Within SevenNet-l3i5 (machine-learned potential), HfCr2SiC4 (P3m1) is found to have an energy of formation of 0.12 eV/atom.
Within SOGGA11, Ga3AlNSb3 (Pm) is found to have a volume of 23.1 Å³/atom.